crystal  symmetry  system  functional  remark  result
TiRhP (10-10) surface  P-62m  5.4 Å thick  MS-PBEl  doubtful: it includes the strain energy of another functional's geometry  surface energy σ 2.32 J/m2
CsKCa2Sb2  P4mm  -  DFT-HSE06  -  volume 41.8 Å³/atom
Co6BSi2  P-62m  -  DFT-PBEsol  -  DOS near EF (about ±0.4 eV) 1.079 states/eV per atom; spin polarisation in the vicinity of the Fermi level -39.99 %; highest spin magnetic moment among all atomic sites 0.894 μ_B; MAE (positive for easy axis) -0.008 meV atom⁻¹; magnetocrystalline anisotropy energy per unit volume (positive values favor an easy axis) -0.135 MJ/m³; orbital moment m_orb of the most strongly magnetic element 0.030 μ_B
Ni4Cu3Al  I4/mmm  (100) surface, 9.0 Å film  HSE12s  -  electron work function 4.60 eV
thallium(I) arsenate  P6_3  -  DFT-r2SCAN  -  volume 21.4 Å³/atom
ordered Mg0.25Zn0.75Cu  P4/mmm  In incorporated on the Zn sublattice (InZn) (site 3 of 3), sublattice concentration 1/12  DFT-HSE06  -  DOS near EF (about ±0.4 eV) 0.222 states/eV per atom
ordered Mg0.25Hg0.75Te  R3m  -  OFR2  doubtful: it includes the strain energy of another functional's geometry  enthalpy of formation -0.34 eV per atom
Cu11Ga3  Pm  -  rVV10  -  DOS near EF (about ±0.4 eV) 0.297 states/eV per atom
In3Ga3AlP7  R3m  Cd substituting for In (site 3 of 3), 1 in 9  WC  doubtful  total spin magnetic moment of the cell 0.449 μ_B; highest spin magnetic moment among all atomic sites 0.034 μ_B
Ti6Ru7Al16  Fm-3m  -  TM  -  DOS near EF (about ±0.4 eV) 0.745 states/eV per atom
SrCaNI  P-6m2  S incorporated on the I sublattice (SI) (next to 6 Ca), sublattice concentration 1/8  DFT-r2SCAN  -  ΔE_sub 0.92 eV
CaCo4In6 (0 0 1) surface  I-42m  9.5 Å thick  DFT-r2SCAN  -  net magnetic moment μ 0.52 μ_B/atom
TiAl2  Cmmm  V substituting for Al (site 1 of 3), 1 in 24  MACE-MPA-0 (machine-learned potential)  -  ΔE_sub 0.72 eV
Cs4TeHI  I4mm  -  WC  -  electron effective mass 0.35 m₀
MgNi5  Cmmm  -  EAM (force field)  without LO-TO splitting  highest optical phonon frequency at Γ 393 cm^-1
La2Pd3InSn4  P-4m2  neutral missing Sn atom (VSn) (site 3 of 3), 30-atom host supercell, chemical potentials taken from the elemental phases  r2SCAN+SOC  doubtful: it includes the strain energy of another functional's geometry  formation energy E_f 1.13 eV
NiCuTe  F-43m  -  DFT-PBEsol  -  DOS near EF (about ±0.4 eV) 0.516 states/eV per atom
beta-tellurium monoiodide  -  atomically thin sheet, 1L  r2SCAN+D3(BJ)  -  ⟨dNN⟩ 2.902 Å; thickness t measured between outermost atomic centres 5.994 Å; a 4.202 Å; b lattice parameter 18.83 Å
Nb3CrC4  Pm-3m  -  DFT-r2SCAN  -  DOS near EF (about ±0.4 eV) 0.329 states/eV per atom; spin polarisation in the vicinity of the Fermi level 6.11 %; highest spin magnetic moment among all atomic sites 2.421 μ_B
hcp Ni  P63/mmc  Si substituting for Ni, 1 in 36  DFT-r2SCAN  -  a 2.445 Å; length of lattice vector c 4.061 Å; average distance from the dopant site to its 12 nearest neighbors 2.441 Å; change in average atomic volume -0.133 %
In2AlAs3  Cmc21  (110) surface, 4.1 Å film  DFT-HSE06  -  valence band maximum below the vacuum level 5.93 eV
Sc3Ni4P4  C2/m  neutral Ni-on-Sc antisite defect (NiSc) (6-fold site), 33 atoms per supercell  DFT-PBEsol  -  DOS near EF (about ±0.4 eV) 0.428 states/eV per atom
HfRhPtZn  I-4m2  Ni incorporated on the Pt sublattice (NiPt), sublattice concentration 1/8  DFT-r2SCAN  -  ΔE_sub 1.37 eV
chromium dinitride  P-6m2  neutral missing Cr atom (VCr), 36-atom supercell, N-rich conditions  PET-OMat-S (machine-learned potential)  -  formation energy E_f 3.62 eV